Calculated properties

Tl2PtSe2 (Pbam)
functional: r²SCAN+rVV10
volume: 25.8 A^3/atom